Calculated properties

Compound  System  Method  Remark  Result
bare W(110) surface  reaction MoO2(acac)2 → C10H13MoO6* + H* (by C-H scission; MoO2(acac)2 = bis(acetylacetonato)dioxomolybdenum) at a full inhibitor layer of aniline (bound by aniline → C6H6N* + ½ H2; 2.7 per nm²), slab cell with a surface area of 1.48 nm²  rev-vdW-DF2//r2SCAN+rVV10  not checked against measurements  TS energy relative to separated reactants -0.29 eV; reaction barrier from the adsorbed state 1.99 eV; change in transition-state energy due to the inhibitor (inhibited − uninhibited, most favorable site on each) 5.13 eV
amorphous HfO₂ film surface with an areal OH density of 6.7/nm²  reaction O-H* + Hf(MeCp)2Me2 → O-Hf(MeCp)2Me* + CH4 (Hf(MeCp)2Me2 = dimethylbis(methylcyclopentadienyl)hafnium) at a full inhibitor layer of acetylacetone (enol) (bound by Hacac + OH* → C5H7O2* + H2O; 3.3 per nm²), less one molecule per cell,, slab cell with a surface area of 1.19 nm²  r2SCAN+rVV10  not checked against measurements; a surface atom is drawn up, over an unknown barrier; an unconfirmed saddle; one patch of a glass that a learned potential made  TS energy relative to separated reactants 1.16 eV; reaction barrier from the adsorbed state 1.86 eV; change in transition-state energy due to the inhibitor (inhibited − uninhibited, most favorable site on each) 1.68 eV
amorphous SiO2 with 4.1 OH per nm²  reaction O-H* + Ni(dmap)2 → O-Ni(dmap)* + Hdmap (Ni(dmap)2 = bis(1-dimethylamino-2-propoxo)nickel) at a full inhibitor layer of (dimethylamino)trimethylsilane (bound by SiMe3(NMe2) + H* → SiC3H9* + C2H7N; 2.8 per nm²), 1.45 nm² cell  ωB97M-V//r2SCAN+rVV10  not checked against measurements; from a constrained structure, not a true saddle; its electronic state is in doubt; one patch of a glass that a learned potential made; the slab has a lower form  TS energy relative to separated reactants 1.85 eV; change in transition-state energy due to the inhibitor (inhibited − uninhibited, most favorable site on each) 3.48 eV
bare Cu(100) surface  reaction [C4H9S]* + MoCl5 → Cl* + [C4H9S]MoCl4 at a full inhibitor layer of butanethiol (bound by BuSH → C4H9S* + ½ H2; 5.9 per nm²), slab cell with a surface area of 1.01 nm²  r2SCAN+rVV10  not checked against measurements; a lower path may exist; an inhibitor lifts off the surface, over an unknown barrier; from a constrained structure, not a true saddle; includes a rearrangement of the surface; other bonds change too; the top may be a constrained point on the way into the layer  TS energy relative to separated reactants -0.12 eV
bare Ru(0001) surface  reaction [C3H4F3S]* + HfCl4 → Cl* + [C3H4F3S]HfCl3 at a full inhibitor layer of CF3C2H4SH (bound by CF3C2H4SH → C3H4SF3* + ½ H2; 5.7 per nm²), less one molecule per cell,, slab cell with a surface area of 1.57 nm²  rev-vdW-DF2//r2SCAN+rVV10  not checked against measurements; from a constrained structure, not a true saddle; the products lie above the transition state; the reference layer relaxed to a lower form; the top may be a constrained point on the way into the layer  TS energy relative to separated reactants 0.54 eV
bare (100) face of TiN  reaction [C4H9S]* + WOCl4 → Cl* + [C4H9S]WOCl3* at a full inhibitor layer of butanethiol (bound by BuSH → C4H9S* + ½ H2; 5.6 per nm²), less one molecule per cell,, slab cell with a surface area of 1.78 nm²  rev-vdW-DF2//r2SCAN+rVV10  not checked against measurements; other bonds change too; the reference layer relaxed to a lower form; the top may be a constrained point on the way into the layer  TS energy relative to separated reactants -0.19 eV